First-principles data

film of rhombohedral Ga$_2$O$_3$ (01$\bar{1}$2) on rhombohedral AgScO$_2$ (0001) | r²SCAN+rVV10 | work of interfacial separation 1.05 J m-2 | shortest film–substrate distance 2.11 Å | interfacial dipole shift 0.26 eV
film of monoclinic Pt$_3$Si (10$\bar{1}$) on orthorhombic ZnAs (010) | r²SCAN+rVV10 (remark: this method failed a lab check: work of separation) | work of interfacial separation 2.17 J m-2
film of trigonal BaZnO$_2$ (01$\bar{1}$2) on tetragonal ZnGeAs$_2$ (101) | r²SCAN+rVV10 | work of interfacial separation 1.09 J m-2 | shortest film–substrate distance 1.84 Å | interfacial dipole shift -2.14 eV
Sn (100) in contact with NbSi$_2$ (11$\bar{2}$1) | r²SCAN+rVV10 | work of separation (WoS) 1.76 J m-2 | angle of contact 0 degrees | interlayer distance at the interface 2.30 Å
film of monoclinic InGa$_3$N$_4$ (010) [wurtzite (11-20)] on rhombohedral La$_4$Ti$_3$O$_{12}$ (10$\bar{1}$4) | r²SCAN+rVV10 | work of interfacial separation 1.69 J m-2 | shortest film–substrate distance 1.91 Å | interfacial dipole shift 1.49 eV
film of tetragonal BaMoO$_4$ (101) on hexagonal Si$_3$N$_4$ (11$\bar{2}$0) | r²SCAN+rVV10 | work of interfacial separation 2.18 J m-2 | shortest film–substrate distance 1.63 Å | interfacial dipole shift -2.90 eV
film of hexagonal Ti$_3$Al (0001) on hexagonal Si$_3$N$_4$ (10$\bar{1}$0) | r²SCAN+rVV10 (remark: this method failed a lab check: work of separation) | work of interfacial separation 3.64 J m-2
film of orthorhombic BaPbO$_3$ (121) on rhombohedral Ba$_2$BiSbO$_6$ (11$\bar{2}$0) | r²SCAN+rVV10 | work of interfacial separation 2.11 J m-2 | shortest film–substrate distance 2.02 Å | interfacial dipole shift 0.74 eV
film of cubic CdSe (110) on tetragonal ScVO$_4$ (100) | r²SCAN+rVV10 | work of interfacial separation 0.58 J m-2 | shortest film–substrate distance 2.37 Å | interfacial dipole shift -0.07 eV
film of hexagonal Ti$_3$Al (0001) on cubic SmRh (111) | r²SCAN+rVV10 | work of interfacial separation 3.63 J m-2 | shortest film–substrate distance 2.44 Å | work function difference (Ti$_3$Al minus SmRh) 0.58 eV
film of trigonal PtSe$_2$ (0001) on cubic Ca$_3$PN (110) | r²SCAN+rVV10 (remark: this method failed a lab check: work of separation) | work of interfacial separation 0.84 J m-2
P63/mmc Ti3SiC2(10-12) on I-42m Cu2CdGeTe4(001) | r²SCAN+rVV10 (remark: this method failed a lab check: work of separation) | work of interfacial separation 1.35 J m-2